Simulation summary

With transition-state theory on rev-vdW-DF2//r2SCAN+rVV10, we obtain for the reaction Mo(NMe2)4 → Mo(NMe2)3* + NMe2* (with further changes of bonds; Mo(NMe2)4 = tetrakis(dimethylamido)molybdenum) on wurtzite CoO(0001) with 5.7 bridging OH per nm² (a model of cobalt's native oxide) (1.40 nm² cell, gas at 10 Pa) (remark: this method missed its lab check on sticking probabilities; an electron probably moves on adsorption; includes a rearrangement of the surface; its electronic state is in doubt; this method nearly closes the oxide's gap; with estimated vibrations) a log10 of the rate constant of the reaction from the adsorbed state in s⁻¹ (250 °C) of 7.5.
Calculations on the aqueous cleavage of the Si-O bond of Si(OH)3-OCH3 (a cluster model of deposited SiO2) by F⁻ (3 added explicit waters, c(etchant) = 1 mol/L, along the associative path) with ωB97M-V/SMD//B3LYP-D4 (remark: this method missed its lab check) yield a gas-phase electronic part of the Gibbs energy barrier at 25 °C of -52.7 kJ/mol, a continuum solvation part of the Gibbs energy barrier at 25 °C of 49.3 kJ/mol, a zero-point part of the Gibbs energy barrier at 25 °C of 11.7 kJ/mol, a thermal enthalpy part of the Gibbs energy barrier at 25 °C of -8.3 kJ/mol and an entropic (-TΔS) part of the Gibbs energy barrier at 25 °C of 71.7 kJ/mol.
With r2SCAN on r2SCAN+rVV10 geometries, we obtain for a Hf atom (bonded to 4 O, and to O of the surface) of intact adsorbed Hf(OMe)4 on SiO₂ (amorphous, 4.1 surface OH per nm²) (at a coverage of 0.69/nm²) (remark: one small patch, and a learned potential made the glass; the surface is metastable, as it has a lower form) a Bader charge of Hf (ground state) of 2.57 e, a Bader charge of Hf (with the core hole, counting its charge) of 2.71 e and an adsorbate's gain of Bader electrons with the core hole (which overstates the charge transfer) of 0.14.
With binary-encounter-Bethe (BEB) theory on Hartree-Fock orbitals with an ωB97M-V threshold, we obtain for gaseous Ir(SiH3)(CO)4 (name: tetracarbonyl(silyl)iridium) (remark: not checked against measurements; Hartree-Fock's electronic state may differ from DFT's) a peak total electron-impact ionization cross section of 19.0 Å² and an electron energy at the peak of the ionization cross section of 86 eV.